cubic pyrochlore yttrium digermanate | r2SCAN+U ΔSCF, scaled to measurement | estimated E_abs (Ce³⁺, lowest 4f→5d): 3.01 eV